Calculated properties

Ga- and F-doped o-Hf$_{0.5}$Zr$_{0.5}$O$_2$ (Pca2₁), Ga on 3.12% of cation sites and F on 1.56% of anion sites, no applied stress, one quasirandom Zr$_{16}$Hf$_{15}$GaO$_{63}$F supercell, single-domain homogeneous reversal, Pbcm-mediated, O crossing from one side of the cation planes to the other; r²SCAN (remark: not checked against measurements); ΔE$_{sw}$ (switching barrier): 152.0 meV per formula unit; end-point energy difference of the switching path (final minus initial) at fixed dopant arrangement: -0.7 meV per formula unit; P$_s$ along c (ΔP/2): 70.1 μC cm⁻²
reaction Al(C2H5)2(Cp)* → Al(C2H5)2* + (Cp)* on Al/Sc-terminated Al3Sc(111); harmonic transition-state theory on RPBE//rev-vdW-DF2 (remark: the reactant is unbound in this method, so this means little); log10(k$_1$/s⁻¹), forward step, T = 200 °C: 13.0; log10(k$_1$/s⁻¹), forward step, T = 300 °C: 13.1; log10(k$_1$/s⁻¹), forward step, T = 400 °C: 13.1
PtLuAs [P6$_3$/mmc], crystal structure from r2SCAN; r²SCAN; ρ₀λ product along a (constant mean free path approximation): 44.0 ×10⁻¹⁶ Ω m²; product of bulk resistivity and electron mean free path for current along c, with constant mean free path: 16.3 ×10⁻¹⁶ Ω m²; ρλ product (constant mean free path, from the direction-averaged conductivity): 28.0 ×10⁻¹⁶ Ω m²
gas-phase dissociative ionization e⁻ + GaH3(NCMe) → GaH3⁺ (as loosely held pieces) + MeCN + 2 e⁻, NCMe: acetonitrile; PBE0-D3(BJ)//ωB97X-D3(BJ) (remark: not checked against measurements); thermochemical threshold at 0 K: 10.69 eV